Computed values

We ran r²SCAN on lithium scandium fluoride (Li5ScF8) [P4332] and found that its density is 2.67 g/cm³, its energy above competing phases is 22 meV/atom and its cohesive energy is 4.82 eV/atom. When BaLa2Sc2Si2S [P4/mmm] is calculated with r²SCAN, the density is 4.42 g/cm³, the cohesive energy is 4.85 eV/atom and the states at Fermi level is 0.849 per eV per atom. When Lu14RhHfW8O48 [P2] is calculated with r²SCAN, the density is 9.70 g/cm³, the energy above competing phases is 34 meV/atom and the cohesive energy is 6.93 eV/atom. We ran r²SCAN on hafnium tantalum boride (HfTaB4) [R-3m] and found that its density is 11.35 g/cm³, its energy above competing phases is 26 meV/atom, its cohesive energy is 7.39 eV/atom and its states at Fermi level is 0.09 per eV per atom. When Gd3NTe3 [Pnma] is calculated with r²SCAN+rVV10, the density is 7.38 g/cm³, the energy above competing phases is 25 meV/atom and the cohesive energy is 5.31 eV/atom. When BaTh10MgP12 [P63/mmc] is calculated with r²SCAN, the density is 7.73 g/cm³, the energy above competing phases is 27 meV/atom, the cohesive energy is 5.95 eV/atom and the states at Fermi level is 0.44 per eV per atom. We ran r²SCAN+rVV10 on AgBe6Au11O24 [C2/m] and found that its density is 8.91 g/cm³, its energy above competing phases is 14 meV/atom and its cohesive energy is 4.25 eV/atom. When platinum rhodium silicide (Pt2RhSi) [Cmcm] is calculated with r²SCAN, the density is 14.42 g/cm³, the cohesive energy is 5.95 eV/atom and the states at Fermi level is 0.50 per eV per atom. We ran r²SCAN+U+rVV10 on titanium oxynitrate (TiO(NO3)2) [C2/c] and found that its density is 2.34 g/cm³ and its energy above competing phases is 41 meV/atom. We ran r²SCAN on potassium vanadium trioxide (KVO3) [Pbcn] and found that its density is 2.70 g/cm³, its energy above competing phases is 9 meV/atom and its cohesive energy is 5.34 eV/atom. Experiment gives KVO3 (orthorhombic, Pbcm) a density of 2.848 g/cm³ (calculated from measured cell, X-ray density). When ReTc3 [P63/mmc] is calculated with r²SCAN, the density is 13.91 g/cm³, the cohesive energy is 6.58 eV/atom and the states at Fermi level is 0.90 per eV per atom. When copper(I) antimonide (Cu3Sb) [P21/c] is calculated with r²SCAN, the density is 7.67 g/cm³, the energy above competing phases is 71 meV/atom, the cohesive energy is 3.49 eV/atom and the states at Fermi level is 0.35 per eV per atom. We ran r²SCAN on Zr2O2N [P-3m1] and found that its density is 6.45 g/cm³, its energy above competing phases is 232 meV/atom, its cohesive energy is 7.16 eV/atom and its states at Fermi level is 0.57 per eV per atom. When Na4CaPd15 intermetallic [P4/mmm] is calculated with r²SCAN, the density is 9.02 g/cm³, the energy above competing phases is 116 meV/atom, the cohesive energy is 3.51 eV/atom and the states at Fermi level is 0.92 per eV per atom. When Ba24CuSb7(BO3)8 [P-3m1] is calculated with HSEsol, the density is 5.09 g/cm³. When cesium rubidium tantalum oxide (Cs3RbTaO4) [Ima2] is calculated with r²SCAN+rVV10, the density is 4.00 g/cm³, the energy above competing phases is 90 meV/atom, the cohesive energy is 4.66 eV/atom and the states at Fermi level is 0.17 per eV per atom. When calcium lanthanum hafnium oxide (CaLa2HfO6) [P21/c] is calculated with r²SCAN, the density is 6.81 g/cm³, the energy above competing phases is -5 meV/atom and the cohesive energy is 7.03 eV/atom. We ran r²SCAN on NiAl7 [Fm-3m] and found that its density is 3.46 g/cm³, its energy above competing phases is 111 meV/atom, its cohesive energy is 3.82 eV/atom and its states at Fermi level is 0.41 per eV per atom. When CaLaScHfO6 [Pc] is calculated with r²SCAN, the density is 6.33 g/cm³, the energy above competing phases is 10 meV/atom and the cohesive energy is 7.08 eV/atom. We ran r²SCAN+rVV10 on GeSiS3 [P21/c] and found that its density is 2.82 g/cm³, its energy above competing phases is 26 meV/atom and its cohesive energy is 4.17 eV/atom. When W7Fe12Ga6 intermetallic [R-3m] is calculated with r²SCAN, the density is 11.51 g/cm³, the energy above competing phases is 148 meV/atom, the cohesive energy is 5.09 eV/atom and the states at Fermi level is 0.47 per eV per atom. When RbNaNi2RhPtAl2Si2 [Pmm2] is calculated with r²SCAN+rVV10, the density is 5.76 g/cm³, the energy above competing phases is 155 meV/atom, the cohesive energy is 4.58 eV/atom and the states at Fermi level is 0.45 per eV per atom. We ran r²SCAN+rVV10 on barium lutetium hafnium sulfide (BaLu2Hf4S12) [P-1] and found that its density is 5.51 g/cm³, its energy above competing phases is 18 meV/atom and its cohesive energy is 5.98 eV/atom. We ran r²SCAN on magnesium aluminum oxide (Mg13Al2O16) [C2/m] and found that its density is 3.61 g/cm³, its energy above competing phases is 85 meV/atom and its cohesive energy is 5.37 eV/atom.